First-principles data

LaAlO3 glass, 5 configurations, 105 atoms/cell
functional: r2SCAN+rVV10
remark: a learned potential made the glass
theoretical median Eg(Γ), incl. tail states: 4.14 eV